Calculated properties

Compound; Theory; Remark; Log10 of the forward rate constant in s⁻¹ (200 °C, per site at unit coverages); Log10 of the forward rate constant in s⁻¹ (300 °C, per site at unit coverages); Log10 of the forward rate constant in s⁻¹ (400 °C, per site at unit coverages); Log10 of the backward rate constant in s⁻¹ (300 °C, per site at unit coverages)
the reaction N(CH3)2* + NH3* → HN(CH3)2* + NH2* on Mo(321); harmonic transition-state theory on rev-vdW-DF2; this method missed its lab check on barriers; 3.7; 5.1; 6.1; 5.0